Relaxed structures from a DFT study of the reaction AsH3(g) + Cl* → AsH2* + HCl(g) (exchange with a surface group; the molecule's H atom bonds to the surface group's Cl atom, and the rest of the molecule stays on the surface) at a surface In atom at the trench's edge on otherwise clean InAs(001)-β2(2×4)

They can include metastable forms and reference structures, such as a clean host or a free molecule. Learned potentials proposed many of the starting structures, and made any amorphous part.

A slab (As57ClH28In44), relaxed in r2SCAN+rVV10 with the first 56 atoms held:
130
Lattice="17.2042 0 0 0 17.2042 0 0 0 25" pbc="T T F"
H 0.987 0 6
H 3.314 0 6
H 7.615 0 6
H 9.589 0 6
H 11.916 0 6
H 16.217 0 6
H 3.314 4.301 6
H 5.288 4.301 6
H 7.615 4.301 6
H 11.916 4.301 6
H 13.89 4.301 6
H 16.217 4.301 6
H 0.987 8.602 6
H 3.314 8.602 6
H 7.615 8.602 6
H 9.589 8.602 6
H 11.916 8.602 6
H 16.217 8.602 6
H 3.314 12.903 6
H 5.288 12.903 6
H 7.615 12.903 6
H 11.916 12.903 6
H 13.89 12.903 6
H 16.217 12.903 6
As 2.15 0 6.994
As 6.452 0 6.994
As 10.753 0 6.994
As 15.054 0 6.994
As 2.15 4.301 6.994
As 6.452 4.301 6.994
As 10.753 4.301 6.994
As 15.054 4.301 6.994
As 2.15 8.602 6.994
As 6.452 8.602 6.994
As 10.753 8.602 6.994
As 15.054 8.602 6.994
As 2.15 12.903 6.994
As 6.452 12.903 6.994
As 10.753 12.903 6.994
As 15.054 12.903 6.994
In 2.15 2.15 8.514
In 6.452 2.15 8.514
In 10.753 2.15 8.514
In 15.054 2.15 8.514
In 2.15 6.452 8.514
In 6.452 6.452 8.514
In 10.753 6.452 8.514
In 15.054 6.452 8.514
In 2.15 10.753 8.514
In 6.452 10.753 8.514
In 10.753 10.753 8.514
In 15.054 10.753 8.514
In 2.15 15.054 8.514
In 6.452 15.054 8.514
In 10.753 15.054 8.514
In 15.054 15.054 8.514
As 12.898 2.109 9.97
As 0.049 2.249 9.961
As 4.323 2.172 10.025
As 8.617 2.252 10.02
As 8.617 6.338 10.017
As 4.325 6.42 10.03
As 12.899 10.715 9.966
As 4.324 10.788 10.024
As 8.622 10.834 10.033
As 0.049 10.86 9.962
As 4.326 15.025 10.03
As 8.622 14.962 10.032
As 12.972 6.447 10.143
As 17.194 6.425 10.125
As 12.972 15.049 10.135
As 17.192 15.022 10.129
In 8.719 0.015 11.385
In 4.379 8.607 11.449
In 8.729 8.57 11.371
In 16.979 0.126 11.477
In 16.959 8.734 11.47
In 4.388 17.202 11.469
In 13.312 0.074 11.565
In 13.115 4.175 11.618
In 4.416 4.291 11.628
In 13.32 8.689 11.566
In 13.172 12.786 11.59
In 4.434 12.905 11.636
In 17.138 4.236 11.676
In 8.67 4.3 11.7
In 17.131 12.836 11.694
In 8.681 12.897 11.695
As 2.095 0.007 12.84
As 10.955 0 12.83
As 2.087 8.624 12.826
As 6.571 8.614 12.836
As 10.961 8.588 12.809
As 6.571 17.2 12.856
As 15.129 3.433 13.221
As 2.236 4.29 13.203
As 10.84 4.25 13.167
As 15.121 12.024 13.25
As 2.249 12.908 13.203
As 10.89 12.906 13.216
As 15.172 0.928 13.255
As 6.521 4.256 13.31
As 15.173 9.523 13.269
As 6.538 12.906 13.325
In 2.887 1.983 14.343
In 2.826 6.619 14.308
In 2.881 10.599 14.328
In 10.258 10.593 14.305
In 2.893 15.221 14.323
In 10.185 15.214 14.322
In 10.405 1.97 14.468
In 6.364 6.645 14.547
In 10.824 6.555 14.466
In 6.53 10.518 14.641
In 6.557 1.876 14.687
In 6.552 15.298 14.665
H 13.931 2.995 15.677
As 8.649 7.453 15.777
Cl 12.71 6.376 15.931
As 12.671 2.33 16.164
As 4.403 7.356 16.236
As 4.45 9.839 16.242
As 8.657 9.886 16.225
As 4.449 15.956 16.249
As 4.443 1.237 16.261
As 8.638 1.242 16.259
As 8.644 15.96 16.264
H 13.282 1.2 16.947
H 8.716 6.991 17.214
H 12.369 3.238 17.322

A slab (As57ClH28In44), relaxed in r2SCAN+rVV10 with the first 56 atoms held:
130
Lattice="17.2042 0 0 0 17.2042 0 0 0 25" pbc="T T F"
H 0.987 0 6
H 3.314 0 6
H 7.615 0 6
H 9.589 0 6
H 11.916 0 6
H 16.217 0 6
H 3.314 4.301 6
H 5.288 4.301 6
H 7.615 4.301 6
H 11.916 4.301 6
H 13.89 4.301 6
H 16.217 4.301 6
H 0.987 8.602 6
H 3.314 8.602 6
H 7.615 8.602 6
H 9.589 8.602 6
H 11.916 8.602 6
H 16.217 8.602 6
H 3.314 12.903 6
H 5.288 12.903 6
H 7.615 12.903 6
H 11.916 12.903 6
H 13.89 12.903 6
H 16.217 12.903 6
As 2.15 0 6.994
As 6.452 0 6.994
As 10.753 0 6.994
As 15.054 0 6.994
As 2.15 4.301 6.994
As 6.452 4.301 6.994
As 10.753 4.301 6.994
As 15.054 4.301 6.994
As 2.15 8.602 6.994
As 6.452 8.602 6.994
As 10.753 8.602 6.994
As 15.054 8.602 6.994
As 2.15 12.903 6.994
As 6.452 12.903 6.994
As 10.753 12.903 6.994
As 15.054 12.903 6.994
In 2.15 2.15 8.514
In 6.452 2.15 8.514
In 10.753 2.15 8.514
In 15.054 2.15 8.514
In 2.15 6.452 8.514
In 6.452 6.452 8.514
In 10.753 6.452 8.514
In 15.054 6.452 8.514
In 2.15 10.753 8.514
In 6.452 10.753 8.514
In 10.753 10.753 8.514
In 15.054 10.753 8.514
In 2.15 15.054 8.514
In 6.452 15.054 8.514
In 10.753 15.054 8.514
In 15.054 15.054 8.514
As 12.898 2.109 9.97
As 4.323 2.172 10.025
As 0.05 2.251 9.961
As 8.617 2.256 10.02
As 8.618 6.34 10.016
As 4.325 6.421 10.03
As 12.899 10.715 9.966
As 4.324 10.788 10.025
As 8.622 10.834 10.032
As 0.049 10.859 9.963
As 4.326 15.025 10.03
As 8.621 14.953 10.028
As 12.972 6.445 10.144
As 17.194 6.422 10.126
As 17.192 15.022 10.128
As 12.971 15.051 10.137
In 8.708 0.008 11.368
In 4.377 8.607 11.45
In 8.726 8.571 11.374
In 16.977 0.127 11.475
In 16.958 8.732 11.47
In 4.383 17.202 11.468
In 13.321 0.077 11.565
In 13.134 4.172 11.618
In 4.413 4.292 11.628
In 13.317 8.689 11.569
In 13.173 12.787 11.59
In 4.433 12.905 11.636
In 17.124 4.234 11.683
In 8.675 4.307 11.702
In 17.131 12.836 11.693
In 8.681 12.893 11.698
As 2.093 0.008 12.842
As 2.085 8.623 12.827
As 6.568 8.616 12.837
As 10.956 8.585 12.808
As 10.948 17.2 12.812
As 6.569 17.201 12.852
As 15.126 3.429 13.244
As 2.234 4.29 13.202
As 10.852 4.259 13.175
As 15.122 12.024 13.249
As 2.249 12.908 13.204
As 10.89 12.906 13.217
As 15.176 0.924 13.26
As 6.522 4.26 13.308
As 15.172 9.523 13.268
As 6.538 12.906 13.325
In 2.887 1.985 14.343
In 2.826 6.618 14.31
In 2.88 10.599 14.329
In 10.259 10.591 14.307
In 2.894 15.222 14.322
In 10.19 15.217 14.319
In 10.309 1.974 14.399
In 10.832 6.565 14.486
In 6.365 6.648 14.55
In 6.531 10.519 14.644
In 6.553 1.88 14.68
In 6.555 15.299 14.662
H 12.851 2.83 15.185
As 8.648 7.455 15.784
Cl 12.74 6.465 15.915
H 12.434 0.821 15.966
As 4.403 7.357 16.238
As 4.45 9.84 16.243
As 8.658 9.889 16.228
As 4.454 15.956 16.247
As 4.449 1.235 16.26
As 8.642 1.241 16.259
As 8.649 15.961 16.262
As 13.097 2.091 16.49
H 11.789 2.584 17.086
H 8.708 6.995 17.221

A slab (As57ClH28In44), relaxed in r2SCAN+rVV10 with the first 56 atoms held:
130
Lattice="17.2042 0 0 0 17.2042 0 0 0 25" pbc="T T F"
H 0.987 0 6
H 3.314 0 6
H 7.615 0 6
H 9.589 0 6
H 11.916 0 6
H 16.217 0 6
H 3.314 4.301 6
H 5.288 4.301 6
H 7.615 4.301 6
H 11.916 4.301 6
H 13.89 4.301 6
H 16.217 4.301 6
H 0.987 8.602 6
H 3.314 8.602 6
H 7.615 8.602 6
H 9.589 8.602 6
H 11.916 8.602 6
H 16.217 8.602 6
H 3.314 12.903 6
H 5.288 12.903 6
H 7.615 12.903 6
H 11.916 12.903 6
H 13.89 12.903 6
H 16.217 12.903 6
As 2.15 0 6.994
As 6.452 0 6.994
As 10.753 0 6.994
As 15.054 0 6.994
As 2.15 4.301 6.994
As 6.452 4.301 6.994
As 10.753 4.301 6.994
As 15.054 4.301 6.994
As 2.15 8.602 6.994
As 6.452 8.602 6.994
As 10.753 8.602 6.994
As 15.054 8.602 6.994
As 2.15 12.903 6.994
As 6.452 12.903 6.994
As 10.753 12.903 6.994
As 15.054 12.903 6.994
In 2.15 2.15 8.514
In 6.452 2.15 8.514
In 10.753 2.15 8.514
In 15.054 2.15 8.514
In 2.15 6.452 8.514
In 6.452 6.452 8.514
In 10.753 6.452 8.514
In 15.054 6.452 8.514
In 2.15 10.753 8.514
In 6.452 10.753 8.514
In 10.753 10.753 8.514
In 15.054 10.753 8.514
In 2.15 15.054 8.514
In 6.452 15.054 8.514
In 10.753 15.054 8.514
In 15.054 15.054 8.514
As 12.897 2.11 9.968
As 4.324 2.177 10.026
As 0.049 2.254 9.963
As 8.619 2.261 10.023
As 8.618 6.341 10.016
As 4.326 6.423 10.03
As 12.898 10.707 9.967
As 4.324 10.787 10.024
As 8.62 10.837 10.027
As 0.049 10.855 9.963
As 4.326 15.031 10.029
As 8.621 14.95 10.025
As 12.972 6.445 10.145
As 17.193 6.415 10.13
As 12.97 15.049 10.133
As 17.194 15.019 10.127
In 8.704 0.006 11.358
In 8.718 8.576 11.367
In 4.382 0.003 11.469
In 16.974 0.125 11.47
In 4.373 8.608 11.454
In 16.948 8.727 11.47
In 13.329 0.075 11.556
In 13.15 4.17 11.615
In 4.418 4.296 11.629
In 13.307 8.685 11.58
In 13.176 12.783 11.583
In 4.427 12.908 11.631
In 17.111 4.228 11.697
In 8.696 4.314 11.709
In 17.129 12.834 11.692
In 8.681 12.893 11.696
As 2.092 0.014 12.843
As 2.08 8.625 12.828
As 6.565 8.618 12.838
As 10.937 8.571 12.803
As 10.949 17.196 12.802
As 6.571 0.002 12.85
As 2.237 4.293 13.202
As 10.881 4.263 13.19
As 15.12 12.025 13.25
As 2.247 12.912 13.203
As 10.895 12.902 13.205
As 15.176 0.907 13.26
As 15.115 3.41 13.265
As 6.534 4.27 13.309
As 15.167 9.522 13.272
As 6.534 12.911 13.316
In 2.896 1.99 14.341
In 10.23 1.979 14.332
In 2.827 6.622 14.31
In 2.878 10.601 14.327
In 10.261 10.587 14.292
In 2.894 15.227 14.32
In 10.196 15.21 14.307
In 10.819 6.567 14.515
In 6.372 6.656 14.561
In 6.527 10.529 14.638
In 6.561 1.891 14.673
In 6.551 15.299 14.654
Cl 12.811 6.661 15.828
As 8.646 7.489 15.804
As 4.403 7.362 16.239
As 4.45 9.845 16.24
As 8.655 9.923 16.221
As 8.65 15.94 16.249
As 4.458 15.959 16.244
As 4.464 1.238 16.257
As 8.664 1.218 16.253
H 8.696 7.048 17.246
H 11.779 3.537 17.479
As 10.509 4.36 17.483
H 11.088 5.394 18.424
H 9.888 3.548 18.6

A slab (As57H27In44), relaxed in r2SCAN+rVV10 with the first 56 atoms held:
128
Lattice="17.2042 0 0 0 17.2042 0 0 0 25" pbc="T T F"
H 0.987 0 6
H 3.314 0 6
H 7.615 0 6
H 9.589 0 6
H 11.916 0 6
H 16.217 0 6
H 3.314 4.301 6
H 5.288 4.301 6
H 7.615 4.301 6
H 11.916 4.301 6
H 13.89 4.301 6
H 16.217 4.301 6
H 0.987 8.602 6
H 3.314 8.602 6
H 7.615 8.602 6
H 9.589 8.602 6
H 11.916 8.602 6
H 16.217 8.602 6
H 3.314 12.903 6
H 5.288 12.903 6
H 7.615 12.903 6
H 11.916 12.903 6
H 13.89 12.903 6
H 16.217 12.903 6
As 2.15 0 6.994
As 6.452 0 6.994
As 10.753 0 6.994
As 15.054 0 6.994
As 2.15 4.301 6.994
As 6.452 4.301 6.994
As 10.753 4.301 6.994
As 15.054 4.301 6.994
As 2.15 8.602 6.994
As 6.452 8.602 6.994
As 10.753 8.602 6.994
As 15.054 8.602 6.994
As 2.15 12.903 6.994
As 6.452 12.903 6.994
As 10.753 12.903 6.994
As 15.054 12.903 6.994
In 2.15 2.15 8.514
In 6.452 2.15 8.514
In 10.753 2.15 8.514
In 15.054 2.15 8.514
In 2.15 6.452 8.514
In 6.452 6.452 8.514
In 10.753 6.452 8.514
In 15.054 6.452 8.514
In 2.15 10.753 8.514
In 6.452 10.753 8.514
In 10.753 10.753 8.514
In 15.054 10.753 8.514
In 2.15 15.054 8.514
In 6.452 15.054 8.514
In 10.753 15.054 8.514
In 15.054 15.054 8.514
As 12.897 2.111 9.968
As 4.323 2.174 10.025
As 0.049 2.255 9.964
As 8.62 2.266 10.025
As 8.618 6.338 10.015
As 4.325 6.423 10.03
As 12.898 10.715 9.965
As 4.324 10.788 10.025
As 8.621 10.833 10.029
As 0.049 10.854 9.965
As 8.62 14.949 10.024
As 4.326 15.027 10.03
As 12.971 6.443 10.144
As 17.193 6.416 10.129
As 12.971 15.049 10.133
As 17.194 15.019 10.128
In 8.702 0.007 11.352
In 8.725 8.569 11.37
In 4.381 0 11.469
In 16.974 0.127 11.472
In 4.37 8.609 11.454
In 16.952 8.725 11.471
In 13.331 0.076 11.554
In 13.121 4.167 11.623
In 4.415 4.294 11.626
In 13.291 8.69 11.572
In 13.176 12.786 11.586
In 4.431 12.906 11.635
In 17.112 4.23 11.697
In 8.698 4.318 11.716
In 17.131 12.833 11.693
In 8.682 12.892 11.694
As 2.092 0.012 12.844
As 6.571 0.001 12.847
As 2.08 8.621 12.834
As 6.566 8.622 12.83
As 10.94 8.556 12.815
As 10.949 17.188 12.792
As 2.237 4.293 13.204
As 10.869 4.294 13.215
As 2.25 12.909 13.205
As 10.894 12.906 13.206
As 15.174 0.912 13.262
As 15.109 3.415 13.256
As 6.53 4.268 13.303
As 15.163 9.52 13.264
As 15.12 12.022 13.252
As 6.54 12.91 13.321
In 2.899 1.988 14.34
In 10.238 1.98 14.305
In 2.843 6.618 14.311
In 2.886 10.598 14.329
In 10.256 10.588 14.28
In 2.897 15.225 14.321
In 10.193 15.213 14.31
In 6.397 6.657 14.547
In 10.983 6.603 14.601
In 6.535 10.523 14.639
In 6.565 1.89 14.67
In 6.557 15.302 14.655
H 13.934 6.267 14.78
As 8.689 7.456 15.771
H 13.322 8.001 15.936
As 13.153 6.494 16.069
As 8.676 1.241 16.24
As 4.426 7.357 16.233
As 4.459 9.841 16.241
As 8.668 9.893 16.214
As 4.461 15.958 16.244
As 8.654 15.962 16.25
As 4.467 1.237 16.255
H 8.669 7.021 17.219
